Computed values

When InMgO6ScSi [R3, rhombohedral] is calculated with DFT-PBEsol, the mean electron mass is 0.41 electron masses.

When Mg4Sn4TeSSe6 [Cm] is calculated with DFT-PBEsol, the mean electron mass is 0.25 electron masses.

We ran vdW-DF-cx on CdF6MgTl2 [P4/mmm, tetragonal] and found that its mean electron mass is 0.50 electron masses.

We ran mTASK on Cl6SnZn [P312, trigonal] and found that its mean electron mass is 0.38 electron masses.

When S2TeY2 [I4/mmm, tetragonal] is calculated with r²SCAN+SOC, the mean electron mass is 0.28 electron masses.

When Mg2Zn2SiGeO8 [Cm] is calculated with TPSS, the mean electron mass is 0.33 electron masses.

When GaRbTe2 [Ama2, orthorhombic] is calculated with DFT-PBEsol, the mean electron mass is 0.68 electron masses.

We ran hybrid DFT (HSE06) on Li2CaPbCl6 [R3] and found that its mean electron mass is 1.06 electron masses.

When niobium(V) fluoride [P4/n, tetragonal] (at 6 GPa) is calculated with vdW-DF, the mean electron mass is 2.68 electron masses.

When CaMg2S3 [C2/m, monoclinic] is calculated with HSE12 (remark: doubtful), the mean electron mass is 0.41 electron masses.

When AsCF5N2OTe2 [P21/c, monoclinic] is calculated with rVV10, the mean electron mass is 1.81 electron masses.

When C4H12Cl2PtS2 [P21/c, monoclinic] (at 1 GPa) is calculated with r²SCAN+D3(BJ) (remark: doubtful), the mean electron mass is 1.40 electron masses.

We ran DFT-PBEsol on LuAlH6 [R-3m] (at 6 GPa) (remark: doubtful) and found that its mean electron mass is 0.28 electron masses.

When Ga2HgS2Se2 [P1, triclinic] is calculated with rSCAN, the mean electron mass is 0.17 electron masses.

We ran hybrid DFT (HSE06) on GeSeSnTe [P63mc, hexagonal] and found that its mean electron mass is 0.30 electron masses.

We ran rSCAN on Cs2NaCoC6N6 [Fm-3m] (remark: doubtful) and found that its mean electron mass is 6.63 electron masses.

We ran DFT (r2SCAN) on BN4PSi [R3, rhombohedral] and found that its mean electron mass is 1.56 electron masses.

We ran r²SCAN+rVV10 on BrCl2Li2Rb [Immm, orthorhombic] (-1.6% uniaxial strain along [010]) and found that its mean electron mass is 0.41 electron masses.

We ran mTASK on Ag2AsCs4Sb [Amm2, orthorhombic] (remark: doubtful) and found that its mean electron mass is 0.59 electron masses.

We ran DFT (r2SCAN) on AuO2Sr [C2/m, monoclinic] and found that its mean electron mass is 0.55 electron masses.

We ran rev-vdW-DF2 on Mo2ReS8V [Imm2, orthorhombic] (+1.2% biaxial strain in the (010) plane) and found that its mean electron mass is 0.77 electron masses.

We ran TASK on AlHfLaO5 [C2/c, monoclinic] and found that its mean electron mass is 2.68 electron masses.

We ran r²SCAN+D3(BJ) on C5N4 [R3c, rhombohedral] (remark: doubtful) and found that its mean electron mass is 2.24 electron masses.

We ran hybrid DFT (HSE06) on Li5OP [P4/mmm, tetragonal] and found that its mean electron mass is 0.47 electron masses.